ωB97M-V/SMD//B3LYP-D4 gives HF-assisted hydrolysis of the Si-Cl bond of SiH$_{2}$(SiH$_{3}$)-Cl (cluster model of halogen-etched Si) in water (microsolvated by 3 extra waters, 1 mol/L etchant, associative route) (remark: this method missed its lab check; no saddle was found, so a constrained structure stands in for it) an electronic energy of the first transition state relative to the separated reactants (Si-O forms) of -15.3 kJ/mol. r²SCAN+rVV10 gives one ruthenium atom on an unsupported, defect-free monolayer of InSe (at its adsorption site) (remark: the spin state depends on the k-mesh) a Hirshfeld moment of Ru of 2.67 μB and a net spin moment of 4 μB. PBE0-D3(BJ)//ωB97X-D3(BJ) gives the gas-phase dissociative ionization e⁻ + SiMe2F → SiMe2 + F⁺ + 2 e⁻ (remark: not checked against measurements) a thermochemical threshold energy at 0 K of 22.97 eV. HISS predicts that an Ag$_\text{Si}$ center in β-Si$_{3}$N$_{4}$ (total spin moment of 2 μB in the -1 charge state and 1 μB in the -2 charge state) (remark: this method missed its lab check) has a transition level above valence band (-1/-2) of 2.21 eV and a transition level below conduction band (-1/-2) of 4.42 eV. r²SCAN+rVV10 gives P21/c Hf$_{0.5}$Zr$_{0.5}$O$_{2}$ with 6.25% of the cations replaced by Si (polar-phase (001) in-plane lattice, ε$_{∥}$ = 0%, this phase in its lowest-energy epitaxial orientation, single quasirandom Hf$_{15}$Zr$_{15}$Si$_{2}$O$_{64}$ supercell) (remark: the monoclinic phase is strongly distorted) a mean Bader charge of Si of 3.30 e, a mean Bader charge of Hf of 2.72 e, a mean Bader charge of Zr of 2.68 e and a mean Bader charge of O of -1.37 e. transition-state theory on rev-vdW-DF2//r²SCAN+rVV10 predicts that the reaction Ru(tmm)(CO)3 → Ru(tmm)(CO)2* + CO* (Ru(tmm)(CO)3 = tricarbonyl(trimethylenemethane)ruthenium) at a full inhibitor layer of benzenethiol (bound by PhSH → C6H5* + S* + ½ H2; 1.9 per nm²), less one molecule per cell, on bare ruthenium(0001) (1.57 nm² periodic slab, gas held at 10 Pa) (remark: not checked against measurements; from a constrained structure, not a true saddle; with estimated vibrations) has a Arrhenius activation energy of the reaction from the adsorbed state (250 °C) of 0.29 eV, a log10 of the rate constant of the reaction from the adsorbed state in s⁻¹ (250 °C) of 10.3, a log10 of the reverse rate constant in s⁻¹ (250 °C) of 8.9 and a log10 of the forward rate per site in s⁻¹, ignoring the reverse reaction (250 °C) of 4.2. DFT-r2SCAN predicts that S substituting for Al at the Σ3 (111)[1-10] symmetric tilt grain boundary in CsCl-type NiAl (one solute atom per 0.57 nm²) (remark: not checked against measurements) has a Rice-Wang change in the work of separation per solute atom (negative if embrittling) (solute left where the cleavage finds it) of -2.08 eV, a change in the work of separation per area (solute left where the cleavage finds it) of -0.59 J/m² and a free-surface segregation energy from a substitutional site in bulk NiAl (negative if bound) (solute left where the cleavage finds it) of -3.04 eV. DD-PBE0 on HSE06 geometries gives the (Zn$_\text{Si}$–Al$_\text{Si}$) defect complex in diamond cubic Si (Fd$\bar{3}$m) (charge 0, spin 1/2, about Cs symmetry, nucleus: Si with 3 Si at 2.34 to 2.37 Å and 1 Al at 2.41 Å, 4.52 Å from the atom with the most spin, mean of 2 alike) (remark: the cell is far too small for this state; the isotropic part lacks core polarization) an isotropic ²⁹Si hyperfine coupling a of -3.15 MHz and an axial ²⁹Si hyperfine coupling b (A∥ = a + 2b) of -3.34 MHz. CCSD(T)//ωB97X-D3(BJ) predicts that the gas-phase electron-impact dissociative ionization e + SnOF$_{2}$ → SnOF⁺ + F + 2e (remark: not checked against measurements; a ground state's spin is unsure) has a thermochemical threshold energy at 0 K of 13.80 eV. LAK on r²SCAN geometries gives an O atom (bonded to 3 In at 2.03 to 2.09 Å) in amorphous InGaZnO4 of low density (5.24 g/cm³) (defect-free, quenched sample 6) (remark: such values missed their lab check; a learned potential made the glass) a quadrupole coupling C_Q of ¹⁷O of 5.18 MHz. PBEsol on HSE06 geometries gives a V$_\text{Si}$ center in zinc blende SiGe (F$\bar{4}$3m) (ordered alloy phase, defect charge -2, spin quantum number 1, local symmetry close to C_3v) (remark: the ground state is unsure) a net spin on all the Ge atoms of 1.17 electrons and a net spin on all the Si atoms of 0.83 electrons. optB88-vdW//rev-vdW-DF2 gives the elementary step SiCl$_{2}$I* + * → SiCl$_{2}$* + I* on NbSi$_{2}$(10$\bar{1}$2) with Si termination (remark: not checked against measurements) a reaction energy (each species adsorbed separately) of -0.40 eV. PBE0-D3(BJ)//ωB97X-D3(BJ) gives the ligand redistribution HfF$_{4}$(g) + Al(C$_{2}$H$_{5}$)$_{3}$(g) → Hf(C$_{2}$H$_{5}$)F$_{3}$(g) + Al(C$_{2}$H$_{5}$)$_{2}$F(g) (remark: not checked against measurements) a reaction enthalpy at 298 K of 12.6 kJ/mol. DFT-HSE06 gives a Pb$_\text{Si}$ center in quartz (SiO$_{2}$) (P3$_{2}$21) (charge +1, spin 1/2, about C1 symmetry, nucleus: O with 2 Si at 1.59 to 1.64 Å, 2.54 Å from the atom with the most spin) (remark: HSE06, which gave the structure, may spread the hole too far) a principal ¹⁷O hyperfine value (smallest in size) of 2.81 MHz, a principal ¹⁷O hyperfine value (middle in size) of 3.15 MHz, a principal ¹⁷O hyperfine value (largest in size) of -32.8 MHz and a core-polarization part of the isotropic ¹⁷O hyperfine coupling of 9.72 MHz. r²SCAN+rVV10 gives the reaction SiH2Cl2(g) + H* → SiH2Cl* + HCl(g) (exchange with a surface group; the two bonds swap partners) at a surface Ge atom on H-covered Ge(001)-2×1 (2.56 nm² cell) a Si-Ge distance at the transition state (a bond that the reaction forms) of 2.74 Å, a Cl-H distance at the transition state (a bond that the reaction forms) of 1.86 Å, a Si-Cl distance at the transition state (a bond that the reaction breaks) of 2.75 Å, a Ge-H distance at the transition state (a bond that the reaction breaks) of 1.80 Å and a lower bound on the transition state's imaginary frequency of 536 cm-1. PBE0-D3(BJ)/SMD//B3LYP-D4 with no outer waters and a literature proton hydration energy gives the aqueous equilibrium [Si(C2H3O2)(OH)4]⁻ ⇌ [SiO2(C2H3O2)(OH)]²⁻ + H2O + H⁺ (ligand, in any protonation state: acetate) (remark: the same calculation in ωB97M-V/SMD missed its lab check; the method's mean absolute error on like measurements is 4.1 log units) a pKa at 25 °C of 25.8. rev-vdW-DF2 gives an adlayer of atomic C on Rh(111) (1.01 nm² cell) (remark: a forced packing, past saturation) a mean formation energy per adsorbate (13.9 per nm², against CH4(g) and H2(g)) of 2.83 eV. scalar-relativistic Hartree-Fock gives an isolated pair of neutral B and Rh atoms (lowest electronic state found, head-on collision, by centre-of-mass energy) (remark: not checked against measurements) a distance of closest approach (at 1000 eV) of 0.3829 Å and a distance of closest approach (at 3000 eV) of 0.2431 Å. ωB97M-V/SMD//B3LYP-D4 gives the breaking of the Si-N bond in a cluster model of SiBN, Si(OH)$_{3}$-NHBH$_{2}$, on reaction with HF in the aqueous phase (microsolvated by 3 extra waters, 1 mol/L etchant, associative route) (remark: this method missed its lab check) a Gibbs energy of the reactant complex relative to the separated reactants (25 °C) of 18.8 kJ/mol, a Gibbs energy of the first transition state relative to the separated reactants (Si-F forms and H transfer, 25 °C) of 58.2 kJ/mol, a Gibbs energy of the intermediate relative to the separated reactants (adduct, 25 °C) of 39.3 kJ/mol, a Gibbs energy of the second transition state relative to the separated reactants (Si-N breaks and H transfer, 25 °C) of 73.4 kJ/mol and a Gibbs energy of the product complex relative to the separated reactants (25 °C) of -45.1 kJ/mol. HSE06 on r²SCAN geometries predicts that a Ga atom (bonded to 4 O; to 5 O without the defect; 2.33 Å from the defect) at an O vacancy (charge 0; the missing O was bonded to 1 Ga and 3 Zn; nearest metals Zn at 1.3 Å, Zn at 1.6 Å, Zn at 1.8 Å, Ga at 2.3 Å and Zn at 3.3 Å) in amorphous Ga-Zn oxide (Ga:Zn = 1:5) (remark: such values missed their lab check; a learned potential made the glass; the sign means little, as η is near 1) has a quadrupole coupling C_Q of ⁷¹Ga of 11.5 MHz. ωB97M-V//ωB97X-D3(BJ) predicts that the gas-phase dissociation SnEt2Cl2⁻ → SnEtCl2⁻ + C2H5 (remark: not checked against measurements) has a dissociation energy at 0 K of 0.75 eV. ωB97M-V//ωB97X-D3(BJ) gives the gas-phase oxygen transfer Ir(C2H4)Cp + N2O → IrO(C2H4)Cp + N2 (remark: this method missed its lab check on transition metals' reaction enthalpies) a reaction enthalpy at 298 K of -210.9 kJ/mol, a Gibbs energy of reaction at 100 °C and 1 bar of -209.6 kJ/mol, a Gibbs energy of reaction at 200 °C and 1 bar of -209.5 kJ/mol, a Gibbs energy of reaction at 300 °C and 1 bar of -209.5 kJ/mol and a Gibbs energy of reaction at 400 °C and 1 bar of -209.5 kJ/mol. r²SCAN+rVV10 gives an antiparallel bilayer of MoSe2 on WSe2 with its upper layer shifted 5/12 of the cell's long diagonal from AbA AcA stacking (sites lettered from the bottom, anions in capitals, strained to a common lattice, AbA BaB is at 1/3) (remark: not checked against measurements) an energy relative to AbA BaB stacking of 10.60 meV per unit cell, an interlayer spacing between the facing atomic planes of 3.325 Å and an electrostatic potential step (vacuum above minus below) of -32.5 mV. r²SCAN ΔSCF on HSE06 geometries gives an O atom (bonded to 2 Si at 1.61 to 1.64 Å with an angle of 151°; 4.1 Å from the defect's centre; 0.9 Å into the amorphous SiO2 from the interface) at a Si dangling bond (backed by three Si, a centre of the Pb family) (charge +1; 1.2 Å into the Si from the interface) in a stack of SiO2 on Si(111) (remark: atoms' shifts narrowly missed their lab check; one small model of the interface; a final state kept from drawing electrons into an empty level) a core-level O 1s binding-energy shift (relative to the same atom without the defect) of 0.29 eV. PBEsol ΔSCF on r²SCAN geometries predicts that a vacancy of O in α-SnO (P4/nmm) (charge 0, atom: O with 4 Sn at 2.22 to 2.24 Å, 2.7 Å from the defect) (remark: such values missed their lab check) has a core-level O 1s binding-energy shift (relative to the perfect crystal) of -0.02 eV. r²SCAN+rVV10 predicts that BCl$_{3}$ on pristine TiN(111) with an outermost Ti layer (adsorbed without dissociation, 1.08/nm²) (remark: the slab's magnetism is unchecked; the slab's magnetism is probably much exaggerated; at best metastable, as a reacted form is lower in r2SCAN+rVV10) has a deformation energy of the surface of 0.06 eV, a deformation energy of the adsorbate of 1.95 eV, an interaction energy of the deformed adsorbate and surface of -5.08 eV, a nonlocal dispersion term of the adsorption energy of -0.43 eV, a zero-point energy change on adsorption of -0.01 eV and a highest harmonic wavenumber of the adsorbate of 580 cm-1. DFT-r2SCAN gives a Sn$_\text{Si}$ center in Si$_{2}$ON$_{2}$ (Cmc2$_{1}$) a Bader charge of the Sn atom (defect charge 0) of 2.31 e and a Bader charge of the Sn atom (defect charge -2) of 1.42 e. r²SCAN-D4//ωB97X-D3(BJ) gives gaseous Ir(CO)3(NO) (name: tricarbonyl(nitrosyl)iridium) (remark: not checked against measurements) a vertical ionization energy of 9.04 eV, an adiabatic ionization energy of 8.56 eV, a vertical electron affinity of 0.54 eV, an adiabatic electron affinity of 1.60 eV and an anion vertical detachment energy of 2.38 eV. r²SCAN+rVV10 on r²SCAN geometries gives one impact of a neutral 6.8 eV Xe atom on bare Pt(111) slab (configuration of maximum force on the projectile, approach at 45° from perpendicular, extrapolated incoming path passing two first-layer Pt atoms at 1.59 and 1.69 Å, target temperature 0 K) (remark: not checked against measurements; one trajectory, not a mean) a potential energy (relative to the slab at rest and the projectile far away) of 2.10 eV. DFT-r2SCAN predicts that a Zn atom (bonded to 3 O; to 4 O without the defect; 1.69 Å from the defect) at an O vacancy (charge 0; the missing O was bonded to 1 In and 3 Zn; nearest metals In at 1.7 Å, Zn at 1.7 Å, Zn at 1.7 Å, Zn at 2.6 Å and Zn at 3.3 Å) in indium zinc oxide (amorphous, 1 In per 1 Zn) (remark: such values missed their lab check; a learned potential made the glass) has a quadrupole coupling C_Q of ⁶⁷Zn of -21.7 MHz and a field-gradient asymmetry η of 0.50. RPBE on rescaled rev-vdW-DF2 geometries gives Br_Ru in RuAl(100) (Al-terminated, site depth 4.3 Å) (remark: the same calculation in rev-vdW-DF2 missed its lab check on pure metals) a substitution energy (Br taken from gaseous HBr minus ½ H2, Ru returned to solid Ru) of 4.11 eV. DFT-r2SCAN predicts that the (F$_\text{O}$–Cu$_\text{Zn}$) defect complex in wurtzite ZnO (P6$_{3}$mc) (charge state 0) (remark: such values missed their lab check) has an initial-state O 1s binding-energy shift from the perfect crystal (one atom 2.5 Å from the defect's centre, the lower in value of 2 sorts there) of -0.48 eV, an initial-state O 1s binding-energy shift from the perfect crystal (mean over 2 atoms 2.5 Å from the defect's centre, the higher in value of 2 sorts there) of -0.10 eV, an initial-state O 1s binding-energy shift from the perfect crystal (one atom 3.4 Å from the defect's centre) of 0.15 eV, an initial-state O 1s binding-energy shift from the perfect crystal (mean over 2 atoms 3.8 Å from the defect's centre) of 0.15 eV and an initial-state O 1s binding-energy shift from the perfect crystal (mean over 2 atoms 4.2 Å from the defect's centre) of 0.11 eV.